First-principles data

r2SCAN+rVV10 gives an O vacancy plus Cl close to the interface between amorphous HfO2 and a MoS2 monolayer (z = 1.1 Å into amorphous HfO2, with z = 0 at interface 1) (remark: one site in one model; shallow levels aren't counted) an equilibrium defect charge for any Fermi-level position within the band gap of monolayer MoS2 of 1 e. HISS predicts that interstitial H near the interface of amorphous Al2O3 on monolayer MoS2 (6.5 Å into the amorphous Al2O3 from interface 1, bonded to 1 O at charge +1, bonded to 2 Al at charge -1) (remark: one site in one model; shallow levels aren't counted) has an equilibrium defect charge for any Fermi-level position within the band gap of monolayer MoS2 of 1 e. TASK gives S_O near the interface of monolayer MoS2 capped with amorphous SiO2 (3.2 Å deep in the a-SiO2 layer measured from interface 2, bonded to 2 Si) (remark: one site in one model; shallow levels aren't counted) an equilibrium defect charge for any Fermi-level position within the band gap of monolayer MoS2 of 0.00 e.